According to PET-OMAD-S+D3(BJ) (machine-learned potential), Ag$_{2}$Zn$_{2}$AlGaS$_{6}$ (P1) has a shear modulus (Hill average) of 23.80 GPa, a Young's modulus (Hill average) of 64.78 GPa, a Poisson's ratio (Hill average) of 0.361, a longitudinal speed of sound in a polycrystal of 4.950 km/s, a transverse speed of sound in a polycrystal of 2.309 km/s and an elastic Debye temperature of 286.6 K.
At the PET-OMat-S (machine-learned potential) level, ScInB$_{2}$O$_{6}$ (R-3) shows a shear modulus (Hill average) of 72.54 GPa, a Young's modulus (Hill average) of 187.7 GPa, an elastic constant C11 of 303.5 GPa, an elastic constant C12 of 117.2 GPa, an elastic constant C13 of 97.61 GPa and an elastic constant C33 of 181.6 GPa.
According to MACE-MPA-0 (machine-learned potential), Pt$_{4}$Au$_{3}$Sn (I4/mmm) has a shear modulus (Hill average) of 36.05 GPa, a Young's modulus (Hill average) of 101.1 GPa, an elastic constant C11 of 208.8 GPa, an elastic constant C12 of 149.3 GPa, an elastic constant C13 of 157.5 GPa and an elastic constant C33 of 198.6 GPa.
At the SevenNet-l3i5 (machine-learned potential) level, SrHOCl (C2/m) shows a shear modulus (Hill average) of 10.06 GPa, a Young's modulus (Hill average) of 26.94 GPa, a Poisson's ratio (Hill average) of 0.339, a longitudinal speed of sound in a polycrystal of 3.731 km/s, a transverse speed of sound in a polycrystal of 1.843 km/s and an elastic Debye temperature of 228.4 K.
At the PET-OMat-S (machine-learned potential) level, HgTiPt$_{6}$ (P4/mmm) shows a shear modulus (Hill average) of 61.75 GPa, a Young's modulus (Hill average) of 167.8 GPa, an elastic constant C11 of 263.4 GPa, an elastic constant C12 of 171.3 GPa, an elastic constant C13 of 165.9 GPa and an elastic constant C33 of 248.6 GPa.
According to PET-MAD-S 1.6 (machine-learned potential), Zr$_{12}$In$_{2}$BiPb (Fm-3) has a shear modulus (Hill average) of 48.70 GPa, a Young's modulus (Hill average) of 124.2 GPa, an elastic constant C11 of 169.6 GPa, an elastic constant C12 of 52.94 GPa, an elastic constant C44 of 43.16 GPa and a Poisson's ratio (Hill average) of 0.275.
According to PET-OMat-S (machine-learned potential), Sr2AgAuBi2 (P-4m2) has a shear modulus (Hill average) of 18.58 GPa, a Young's modulus (Hill average) of 48.63 GPa, an elastic constant C11 of 67.72 GPa, an elastic constant C12 of 31.23 GPa, an elastic constant C13 of 28.21 GPa and an elastic constant C33 of 70.38 GPa.
According to PBEsol, In$_{3}$GaP$_{3}$Bi (Cm) has a shear modulus (Hill average) of 25.34 GPa, a Young's modulus (Hill average) of 66.24 GPa, a Poisson's ratio (Hill average) of 0.307, a longitudinal speed of sound in a polycrystal of 4.034 km/s, a transverse speed of sound in a polycrystal of 2.129 km/s and an elastic Debye temperature of 237.4 K.